[PBEsol] CaCN2 [R-3m]: net spin moment = 0.00 μ_B/atom
[r2SCAN] LiMg2TcN4 [No. 36]: net spin moment = 0.00 μ_B/atom
[PBE] CeRh6Si4 [P-6m2]: net spin moment = 0.00 μ_B/atom
[r2SCAN] KNa2As [No. 225]: net spin moment = 0.00 μ_B/atom
[LDA] SnTa2MoS6 [No. 187]: net spin moment = 0.00 μ_B/atom
[rev-vdW-DF2] Sr2CdCl4F2 [P-4m2]: net spin moment = 0.00 μ_B/atom
[r2SCAN] Sr2BeWN4 [No. 82]: net spin moment = 0.00 μ_B/atom
[HSE06] CsSbO(OH)4 [No. 82]: net spin moment = 0.00 μ_B/atom